First-principles data

[r²SCAN+rVV10 with HSE06 band edges] Cd(0001) coating on β-YF3-structured YF3(010): electron barrier = 3.34 eV
[r²SCAN+rVV10 with HSE06 band edges] R32 Ni3S2(10-11) on a Pa-3 SrN2O6(100) substrate (remark: this method failed a lab check: a barrier's change between two metals on one substrate): electron barrier = 0.798 eV, hole barrier = 4.98 eV
[r²SCAN+rVV10 with HSE06 band edges] P63/mmc V2GaC(0001) on a P21/c La2Si2O7(001) substrate (remark: this method failed a lab check: a barrier's change between two metals on one substrate): electron barrier = 2.65 eV, hole barrier = 4.30 eV
[r²SCAN+rVV10 with HSE06 band edges] Cmcm Hf3AlN(021) on P-421m BaS3(001) (remark: this method failed a lab check: a barrier's change between two metals on one substrate): electron barrier = 0.281 eV, hole barrier = 2.17 eV